Computed values

## amorphous gallium-zinc oxide (2:1 Ga:Zn), O atom (bonded to 2 Ga and 2 Zn; to 2 Ga and 1 Zn without the defect; 3.01 Å from the defect) at an O vacancy (charge 0; the missing O was bonded to 2 Ga and 1 Zn; nearest metals Ga at 1.6 Å, Zn at 1.8 Å, Ga at 2.3 Å, Ga at 2.5 Å and Zn at 3.4 Å)
DFT-r2SCAN results
remark: not checked against measurements; a learned potential made the glass; with the core hole its sign may differ
initial-state O 1s binding-energy shift (relative to its element's mean in the defect-free film): 0.40 eV
initial-state O 1s binding-energy shift (relative to the same atom without the defect): 0.08 eV

## gaseous SrCp, name: (cyclopentadienyl)strontium
binary-encounter-Bethe (BEB) theory on G0W0 levels//ωB97X-D3(BJ) results
remark: not checked against measurements
total electron-impact ionization cross section at 50 eV: 17.4 Å²
total electron-impact ionization cross section at 70 eV: 17.2 Å²
total electron-impact ionization cross section at 100 eV: 16.0 Å²
total electron-impact ionization cross section at 200 eV: 11.9 Å²
total electron-impact ionization cross section at 500 eV: 6.72 Å²
total electron-impact ionization cross section at 1000 eV: 4.01 Å²

## reaction Ti(N(CH3)2)2Cl2* + Si* → Ti(N(CH3)2)2Cl* + SiCl* on Si-terminated C54-TiSi2(111) precovered with 8.8 Si per nm², lateral cell area: 1.82 nm²
harmonic transition-state theory on rev-vdW-DF2 results
remark: this method missed its lab check on clean surfaces' barriers; the search may have missed a lower arrangement of the layer; the barrier may be too low, as DFT didn't follow the whole path; may be too fast, as any rise to the separated fragments isn't counted
log10 of the forward rate constant in s⁻¹ (200 °C, per site at unit coverages): 8.5
log10 of the forward rate constant in s⁻¹ (300 °C, per site at unit coverages): 8.9
log10 of the forward rate constant in s⁻¹ (400 °C, per site at unit coverages): 9.2

## uncovered (111) face of iridium, band of the bend of CH bonded to two C and Ru (mixed with the C-C stretch of CH bonded to two C and Ru; the 3rd highest in wavenumber of 5 such; 5 modes per cell) at the reacting site after the step Ru(EtCp)2 → C14H17Ru* + H* (Ru(EtCp)2 dissociates at a C-H bond of an ethyl's CH3), A_cell = 1.0 nm²
r²SCAN+rVV10 results
remark: such values missed their lab check in r2SCAN+rVV10; the product may have lower forms
harmonic wavenumber of the band's lowest mode: 1028 cm-1
harmonic wavenumber of the band's highest mode: 1075 cm-1

## α-cristobalite SiO2(101) with 4.9 Cl per nm², etch step (*O)SiCl3 + HCl(g) → *OH + SiCl4(g) (HCl breaking the last Si-O back bond; once the site has reacted with 2 HCl), 1.63 nm² cell
HSE06-D3(BJ)//r²SCAN+rVV10 with a ωB97M-V cluster correction results
remark: not checked against measurements
adsorption energy before reaction (negative if bound): -0.22 eV
reaction energy (from the separated reactants to the separated products): 0.60 eV
reaction energy (from the separated reactants to the adsorbed products, before desorption): 0.10 eV
desorption energy of the gaseous product: 0.50 eV

## Ge, V_Ge–N_Ge center, at the measured lattice, charge -2, spin 1/2, about Cs symmetry, nucleus: Ge with 4 Ge at 2.45 to 2.49 Å, 4.33 Å from the atom with the most spin, mean of 2 alike
DFT-HSE06 results
remark: probably depends on the cell's size; sensitive to the k-mesh; the isotropic part lacks core polarization
principal ⁷³Ge hyperfine value (smallest in size): -8.20 MHz
principal ⁷³Ge hyperfine value (middle in size): -8.54 MHz
principal ⁷³Ge hyperfine value (largest in size): -14.7 MHz

## Sb-for-Bi substitution in a freestanding monolayer of BiOCl
r²SCAN+rVV10 with spin–orbit coupling results
remark: such values missed their lab check
transition level above valence band (0/-2): 3.58 eV
transition level below conduction band (0/-2): -0.73 eV
transition level relative to the vacuum level (0/-2): -4.16 eV
transition level above valence band (+2/0): 0.65 eV
transition level below conduction band (+2/0): 2.20 eV
transition level relative to the vacuum level (+2/0): -7.09 eV

## uncovered (111) face of copper, Cl atom (in ClO2W; bonded to W) of reacted WO2Cl2 (split into ClO2W (on Cu) and Cl (on Cu)), surface concentration Γ = 1.14 nm⁻²
PBEsol ΔSCF on r²SCAN+rVV10 geometries results
remark: not checked against measurements; other products may be lower
core-level Cl 2p3/2 binding-energy shift (relative to Cl bonded to W in gaseous WO2Cl2, after adding the adsorbate-free surface's work function): -2.97 eV

## the reaction AlH3(N(CH3)3)* → AlH2(N(CH3)3)* + H* on Al-terminated Al3Ti(110) precovered with 7.1 CH3 per nm², 1.4 nm² cell
optB88-vdW//rev-vdW-DF2 results
remark: the same calculation in rev-vdW-DF2 missed its lab check on clean surfaces' barriers; an adsorbed state may be short-lived; the layer has a lower arrangement that the search missed; the layer rearranges into a higher form than its reference, and a lower one may exist; the search may have missed a lower arrangement of the layer; the layer is metastable
activation barrier from the adsorbed reactant: 0.36 eV

## NiAl (space group No. 221), randomly distributed Nb_Al substitutional defects, defect concentration 6% on the Al sublattice, 2.8 per 100 sites overall, FM starting configuration
DFT-PBEsol results
mean size of an atom's magnetic moment: 0.00 μB
largest size of an atom's magnetic moment: 0.07 μB

## gas-phase dissociative electron attachment e⁻ + FeCpEt(CO)2 → FeEt(CO)2 + Cp⁻
r²SCAN-D4//ωB97X-D3(BJ) results
remark: not checked against measurements
thermochemical threshold energy at 0 K: 1.52 eV

## gaseous Ti(SiMe3)(OMe)3, name: trimethoxo(trimethylsilyl)titanium
G0W0@ωB97X-D3(BJ)//ωB97X-D3(BJ) results
remark: not checked against measurements
binding energy of occupied level 13 (counted from the highest, with levels of like energy grouped): 21.6 eV
binding energy of occupied level 14 (counted from the highest, with levels of like energy grouped): 21.8 eV
binding energy of occupied level 15 (counted from the highest, with levels of like energy grouped): 22.4 eV
binding energy of occupied level 16 (counted from the highest, with levels of like energy grouped): 30.0 eV

## homogeneous gas reaction RhH(CO)4 + O → Rh(CO)4 + OH (abstraction by O)
ωB97X-D3(BJ) results
activation entropy at 298 K and 1 bar (from separated reactants, triplet path): -94.9 J/(mol K)
zero-point contribution to the activation enthalpy (from separated reactants, triplet path): -1.0 kJ/mol

## CH3C(CH2)NCCH3* on Al/Cu-terminated θ-CuAl2(101)
rev-vdW-DF2 results
net Bader charge on the adsorbate: -1.74 e
work function change on adsorption (one adsorbate per 1.41 nm²): -0.59 eV
highest harmonic wavenumber of the adsorbate: 3023 cm-1

## InP, P_In–Be_In center, charge -1, Cs symmetry, local vibrational mode: the 12th highest of 13 found about its light atoms, in a phonon gap
DFT-r2SCAN results
remark: further local modes may be missing; the cell may be too small
share of the mode's kinetic energy (on a P 2.32 Å from the defect's P, the lower in share of 2 such): 0.07
share of the mode's kinetic energy (on a P 2.24 Å from the defect's Be): 0.04

## gaseous CoCp(PMe3), name: (cyclopentadienyl)(trimethylphosphine)cobalt
G0W0@ωB97X-D3(BJ)//ωB97X-D3(BJ) results
remark: not checked against measurements
binding energy of occupied level 7 (counted from the highest, with levels of like energy grouped): 7.9 eV
binding energy of occupied level 8 (counted from the highest, with levels of like energy grouped): 8.1 eV
binding energy of occupied level 9 (counted from the highest, with levels of like energy grouped): 8.9 eV
binding energy of occupied level 10 (counted from the highest, with levels of like energy grouped): 9.4 eV
binding energy of occupied level 11 (counted from the highest, with levels of like energy grouped): 10.0 eV
binding energy of occupied level 12 (counted from the highest, with levels of like energy grouped): 10.4 eV

## amorphous 2:3:1 indium-gallium-zinc oxide, O atom (neighbours Ga at 1.85 Å (which has 5 O), In at 2.09 Å (4 O), In at 2.12 Å (6 O); 3.87 Å from the defect) at interstitial H (charge -1; as H on metal; nearest metals Ga at 1.6 Å, In at 2.0 Å, Zn at 3.0 Å, Ga at 3.1 Å and In at 3.5 Å)
DFT-r2SCAN results
remark: not checked against measurements; a learned potential made the glass; usually not the lowest form at this charge; includes a lasting rearrangement of the glass; without the cell's charged background, about 0.2 eV higher per unit of positive charge; with the core hole its sign may differ
initial-state O 1s binding-energy shift (relative to its element's mean in the defect-free film): -0.59 eV
initial-state O 1s binding-energy shift (relative to the same atom without the defect): -0.41 eV

## o-HfO2 (space group No. 29), Ta_Hf–La_Hf center, charge -3, spin 1/2, about C1 symmetry, nucleus: O with 1 Ta at 2.00 Å, 1 Hf at 2.04 Å and 1 La at 2.45 Å, 2.0 Å from the atom with the most spin
DD-PBE0 on HSE06 geometries results
remark: the electron may be partly the host's own
isotropic ¹⁷O hyperfine coupling a: -1.14 MHz
axial ¹⁷O hyperfine coupling b (A∥ = a + 2b): -6.73 MHz
quadrupole coupling eQVzz/h of ¹⁷O: 2.03 MHz
net spin on the atom (in its Voronoi cell): 0.060 electrons

## 4H-SiC (space group No. 186), Ge_Si–F_C center, 4H polytype, charge 0, spin 1/2, on the hexagonal site of Si and the quasi-cubic site of C, about C1 symmetry, nucleus: Ge with 3 C at 1.95 to 2.06 Å, part of the defect, 3.53 Å from the atom with the most spin
DFT-HSE06 results
remark: rough, as it's sensitive to the k-mesh; the isotropic part lacks core polarization
isotropic ⁷³Ge hyperfine coupling a: -2.93 MHz
axial ⁷³Ge hyperfine coupling b (A∥ = a + 2b): -0.32 MHz

## transition state for conversion of MoO2(CH3O)Cl and CH3OH into MoO2(CH3O)2 and HCl by homogeneous vapor-phase protonolysis, singlet-state reaction
ωB97X-D3(BJ) results
Mo-Cl distance (breaking bond): 2.89 Å
Mo-Cl Mayer bond order (breaking bond): 0.36
H-O distance (breaking bond): 1.27 Å
H-O Mayer bond order (breaking bond): 0.34
Mo-O distance (forming bond): 1.98 Å
Mo-O Mayer bond order (forming bond): 0.59

## gaseous IrH(PF3)3, name: hydridotris(trifluorophosphine)iridium
binary-encounter-Bethe (BEB) theory on G0W0 levels//ωB97X-D3(BJ) results
remark: not checked against measurements
peak total electron-impact ionization cross section: 24.4 Å²
electron energy at the peak of the ionization cross section: 98 eV

## the gas-phase ligand exchange Pt(CH2CHCH2)2 + GeH4 → PtH(CH2CHCH2) + GeH3CH2CHCH2
ωB97X-D3(BJ) results
Pt-C distance (reacting bond in the first reactant): 2.11 Å
Pt-C Mayer bond order (reacting bond in the first reactant): 1.77
Hirshfeld charge on the Pt in the first reactant: 0.27 e
Ge-H distance (reacting bond in the second reactant): 1.53 Å
Ge-H Mayer bond order (reacting bond in the second reactant): 0.96
Hirshfeld charge on the Ge in the second reactant: 0.24 e

## cubic Y2O3 (space group Ia-3), Ca on Y's site next to Ge on Y's site, charge +1, spin 1/2, on the Y site with 6 O at a mean 2.28 Å and the Y site with 6 O at a mean 2.28 Å, about C1 symmetry, nucleus: O with 2 Y at 2.23 to 2.29 Å and 1 Ca at 2.38 Å, with the most spin
r²SCAN on HSE06 geometries results
quadrupole coupling eQVzz/h of ¹⁷O: -14.0 MHz
net spin on the atom (in its Voronoi cell): 0.785 electrons

## a C dangling bond (backed by three Si) near the interface of SiO2 on the polar faces of 4H-SiC, 0.8 Å into the 4H-SiC from interface 2, the C face, (000-1), of 4H-SiC against SiO2, total charge +1, reaction: among the atoms of C-H + H in a bond of the channel, a step that breaks C-H and Si-H and forms C-H and C-Si
HISS + transition-state theory with a kT/h prefactor results
remark: one path at one site in one model; a more direct path may be much lower; the same calculation in HSE06 missed its lab check
log10 of the zero-point-corrected forward rate per second (at 125 °C): 1.4
log10 of the zero-point-corrected forward rate per second (at 400 °C): 6.3

## gas-phase ion-pair formation e⁻ + Ti(GeH3)(NMe2)3 → Ti(NMe2)3⁺ + GeH3⁻ + e⁻
r²SCAN-D4//ωB97X-D3(BJ) results
remark: not checked against measurements
thermochemical threshold energy at 0 K: 6.37 eV

## amorphous 2:1:3 indium-gallium-zinc oxide, O atom (neighbours Ga at 1.84 Å (which has 4 O), Ga at 1.86 Å (5 O), Zn at 1.92 Å (3 O); 2.78 Å from the defect) at interstitial H (charge -1; as H on metal; nearest metals Zn at 1.6 Å, Zn at 1.7 Å, Ga at 2.5 Å, Zn at 2.5 Å and Ga at 3.0 Å)
HSE06 ΔSCF on r²SCAN geometries results
remark: not checked against measurements; a learned potential made the glass; usually not the lowest form at this charge; without the cell's charged background, about 0.2 eV higher per unit of positive charge
core-level O 1s binding-energy shift (relative to its element's mean in the defect-free film): 0.22 eV

## amorphous indium-zinc oxide (2:1 In:Zn), O atom (bonded to 4 In; 3.21 Å from the defect) at an O vacancy holding one H (charge -1; as H on metal; the missing O was bonded to 3 In; nearest metals In at 1.8 Å, In at 2.0 Å, In at 3.0 Å, In at 3.5 Å and Zn at 3.5 Å)
DFT-r2SCAN results
remark: such values missed their lab check; a learned potential made the glass; it may ionize in a larger cell; metals trap two of the electrons, and in HSE06 such forms are almost never as stable as charge +1; includes a lasting rearrangement of the glass
quadrupole coupling C_Q of ¹⁷O: 1.25 MHz
field-gradient asymmetry η: 0.20

## monoclinic ZrO2 (space group No. 14), Os_Zr defect, charge +3, spin 1/2, about C1 symmetry, nucleus: O with 1 Os at 1.82 Å and 2 Zr at 2.30 to 2.32 Å, 1.82 Å from the atom with the most spin
DD-PBE0 on HSE06 geometries results
isotropic ¹⁷O hyperfine coupling a: -0.35 MHz
axial ¹⁷O hyperfine coupling b (A∥ = a + 2b): -13.8 MHz
quadrupole coupling eQVzz/h of ¹⁷O: 6.30 MHz
net spin on the atom (in its Voronoi cell): 0.038 electrons

## Ta (space group No. 229), interstitial Br (Br_i) diffusion, HBr/H2 atmosphere at 1 bar per gas, treated as a dilute solid solution with no compound precipitation
RPBE + harmonic transition-state theory on rescaled r²SCAN geometries and vibrations results
remark: not checked against measurements
log10 of the permeability in atoms/(m s) (100 °C): -55.9
log10 of the permeability in atoms/(m s) (400 °C): -23.6
log10 of the permeability in atoms/(m s) (800 °C): -8.5

## SiH3N(CH3)2 adsorbed on Cl-precovered (8.7 nm⁻²) Si-terminated NiSi2(111), lateral cell area: 1.15 nm²
r²SCAN+rVV10//rev-vdW-DF2 results
remark: the same calculation in rev-vdW-DF2 missed its lab check on clean surfaces; the surface itself rearranges; it binds differently on the clean surface
change in adsorption energy from the clean surface (positive if weaker): 0.68 eV

## H interstitial in an amorphous In-Sn mixed oxide (In:Sn = 9:1 by moles of metal), mean value over the sites
HISS results
remark: a learned potential made the glass; leaves out levels buried in the valence band, so may be too shallow
filled Kohn-Sham level of H relative to the conduction band minimum (charge -1): -2.24 eV

## Si, Cr_i–Zn_Si center, charge 0, spin 2, about Cs symmetry, nucleus: Si with 3 Si at 2.34 to 2.38 Å, 1 Zn at 2.43 Å and 1 Cr at 2.70 Å, 2.7 Å from the atom with the most spin
DFT-HSE06 results
net spin on the atom (in its Voronoi cell): 0.053 electrons
net s spin on the atom (in its PAW sphere): 0.001 electrons
net p spin on the atom (in its PAW sphere): 0.010 electrons
net d spin on the atom (in its PAW sphere): 0.003 electrons